Computed values

glassy ZrSiO$_{4}$, reaction Si-O + NH3 → Si-NH2 + H-O of one molecule with one Si-O bond, at the transition state, for one typical 1.68 Å Si–O bond, with the attacked Si bonded to 4 O and the leaving O to 2 Si and 1 Zr at 87° and 123° to the bond by r2SCAN+rVV10 (remark: a learned potential made the glass; other bonds change too; the highest of 3 saddles; a higher saddle may lie on the way) => internuclear distance r between the attacked silicon and the leaving oxygen 2.15 Å, interatomic distance from the attacked Si center to the N of the reacting molecule 1.91 Å, internuclear distance r from the transferred H to the N of the attacking molecule 1.02 Å, d(O_leaving–H_transferred) 2.49 Å
glassy Na$_{2}$Si$_{2}$O$_{5}$, reaction Si-O + HF → Si-F + H-O of one molecule with one Si-O bond, in the product state after cleavage of one typical Si–O bond (length 1.67 Å, Si–O–Si angle 128°, Si center bound to 4 O, departing O to 2 Si) by r2SCAN+rVV10 (remark: a learned potential made the glass; other bonds change too) => internuclear distance r between the attacked silicon and the leaving oxygen 3.94 Å, interatomic distance from the attacked Si center to the F of the reacting molecule 1.65 Å, internuclear distance r from the transferred H to the F of the attacking molecule 1.71 Å, d(O_leaving–H_transferred) 0.97 Å
glassy Hf$_{2}$Si$_{2}$O$_{5}$N$_{2}$, reaction Si-O + H2 → Si-H + H-O of one molecule with one Si-O bond, at one 1.66 Å bond picked as typical, with the attacked Si bonded to 2 O and 2 N, and the leaving O to 1 Si and 2 Hf at angles of 92° and 97° to the bond, with the molecule beside it, before it reacts by r2SCAN+rVV10 (remark: a learned potential made the glass) => internuclear distance r between the attacked silicon and the leaving oxygen 1.66 Å, distance between the attacked Si and the attacking H of the molecule 2.86 Å, r(attacking H···transferred H) 0.74 Å, d(O_leaving–H_transferred) 2.02 Å
glassy TiSi$_{2}$O$_{6}$, reaction Si-O + NH3 → Si-NH2 + H-O of one molecule with one Si-O bond, in the pre-reactive complex for attack at Si in 4-fold O coordination, at a typical 1.63 Å bond to a leaving O that links 2 Si at an angle of 126° by r2SCAN+rVV10 (remark: a learned potential made the glass; other bonds change too) => internuclear distance r between the attacked silicon and the leaving oxygen 1.63 Å, interatomic distance from the attacked Si center to the N of the reacting molecule 5.31 Å, internuclear distance r from the transferred H to the N of the attacking molecule 1.02 Å, d(O_leaving–H_transferred) 3.89 Å